Simulation summary

HISS run on CdPb3SSe3, nanosheet (remark: doubtful) finished: electron affinity = 3.2 eV
DFT (r2SCAN) run on monoclinic Nb3Se8W (Cm) (remark: doubtful: it includes the strain energy of another functional's geometry) finished: formation energy = -0.9 eV/atom
GW (G0W0 from r²SCAN) run on NbOBr3 (P-421m) finished: theoretical widest gap near the Fermi level = 3.756 eV, theoretical gap between filled and empty levels = 3.756 eV
r²SCAN+rVV10 run on HfTiNi2 (P21/m), (100) surface, 4.7 Å film finished: surface energy = 2.1 J/m2